DFT results

## Sr2Pt2Ag (Immm)
DFT-r2SCAN results
unscreened plasma energy of free electrons: 4.20 eV
least unscreened plasma energy over polarisations: 3.33 eV
lowest plasmon: 7.21 eV
sunlight absorbed by an opaque piece: 52 %
daylight through a 10 nm film: 36 %
width of hyperbolic range: 0.00 eV

## BaRhAuP (P4/nmm)
DFT-r2SCAN results
unscreened plasma energy of free electrons: 4.01 eV
least unscreened plasma energy over polarisations: 1.89 eV
lowest plasmon: 11.09 eV
plasmonic quality −ε1/ε2 at 633 nm: 0.13
sunlight absorbed by an opaque piece: 48 %
daylight through a 10 nm film: 43 %

## Y3Ni2Au (P4/mmm)
DFT-r2SCAN results
unscreened plasma energy of free electrons: 5.51 eV
least unscreened plasma energy over polarisations: 5.02 eV
lowest plasmon: 12.18 eV
plasmonic quality −ε1/ε2 at 633 nm: 0.23
sunlight absorbed by an opaque piece: 41 %
daylight through a 10 nm film: 44 %

## Pd4Cu3Ga (I4/mmm)
DFT-r2SCAN results
unscreened plasma energy of free electrons: 5.35 eV
plasmonic quality −ε1/ε2 at 633 nm: 0.51
sunlight absorbed by an opaque piece: 36 %
daylight through a 10 nm film: 28 %
width of hyperbolic range: 0.00 eV
mean interband ε2 from 800 to 2500 nm: 34

## Pd6Cu2Ge (C2/m)
DFT-r2SCAN results
unscreened plasma energy of free electrons: 4.23 eV
least unscreened plasma energy over polarisations: 3.67 eV
plasmonic quality −ε1/ε2 at 633 nm: 0.63
sunlight absorbed by an opaque piece: 32 %
daylight through a 10 nm film: 25 %
width of hyperbolic range: 0.00 eV

## YAu2Bi (Fm-3m)
DFT-r2SCAN results
unscreened plasma energy of free electrons: 4.97 eV
lowest plasmon: 12.02 eV
plasmonic quality −ε1/ε2 at 633 nm: 0.39
sunlight absorbed by an opaque piece: 31 %
daylight through a 10 nm film: 19 %
mean interband ε2 from 800 to 2500 nm: 53

## SrAg2Au (R3m)
DFT-r2SCAN results
unscreened plasma energy of free electrons: 5.02 eV
least unscreened plasma energy over polarisations: 3.63 eV
lowest plasmon: 7.63 eV
plasmonic quality −ε1/ε2 at 633 nm: 1.4
sunlight absorbed by an opaque piece: 33 %
daylight through a 10 nm film: 50 %

## Mg2RhPt (Fm-3m)
DFT-r2SCAN results
unscreened plasma energy of free electrons: 6.32 eV
lowest plasmon: 15.72 eV
plasmonic quality −ε1/ε2 at 633 nm: 0.60
sunlight absorbed by an opaque piece: 34 %
daylight through a 10 nm film: 28 %
mean interband ε2 from 800 to 2500 nm: 23

## Sr2MgPd2Zn (Ibam)
DFT-r2SCAN results
unscreened plasma energy of free electrons: 3.36 eV
least unscreened plasma energy over polarisations: 2.21 eV
lowest plasmon: 6.39 eV
plasmonic quality −ε1/ε2 at 633 nm: 1.0
sunlight absorbed by an opaque piece: 34 %
daylight through a 10 nm film: 40 %

## Hf2MoRu5B2 (P4/mbm)
DFT-r2SCAN results
unscreened plasma energy of free electrons: 2.32 eV
least unscreened plasma energy over polarisations: 2.08 eV
lowest plasmon: 22.61 eV
sunlight absorbed by an opaque piece: 43 %
daylight through a 10 nm film: 12 %
width of hyperbolic range: 0.00 eV

## LiYCuIn (F-43m)
DFT-r2SCAN results
unscreened plasma energy of free electrons: 1.72 eV
lowest plasmon: 12.67 eV
interband onset: 0.55 eV
sunlight absorbed by an opaque piece: 52 %
daylight through a 10 nm film: 29 %
mean interband ε2 from 800 to 2500 nm: 23

## Sc2Mg2Ni3 (R-3m)
DFT-r2SCAN results
unscreened plasma energy of free electrons: 4.15 eV
least unscreened plasma energy over polarisations: 3.62 eV
lowest plasmon: 13.12 eV
plasmonic quality −ε1/ε2 at 633 nm: 0.48
sunlight absorbed by an opaque piece: 40 %
daylight through a 10 nm film: 35 %